Calculated properties

We ran PBEsol on r2SCAN+rVV10 geometries on an unsupported (001) thin film of brookite-phase TiO2 with 10 cation layers (Miller indices referred to a 9.2 × 5.4 × 5.1 Å cell, clean surface) (remark: not checked against measurements; these methods wrongly put other TiO2 phases below rutile) and found that its total energy minus that of the bulk rutile (P42/mnm) phase is 118.5 meV per cation and its E_rel of the parent bulk (ref. bulk rutile, P42/mnm) is -41.9 meV per cation.